Computed values

formula	method	remark	work of separation (WoS) [J/m²]	W$_{adh}$ (upper limit 2 × metal surface energy) [J/m²]	contact angle [°]
lithium (110) deposited on scandium nitride (001)	r2SCAN+rVV10	this method failed its lab check	1.23	1.10	0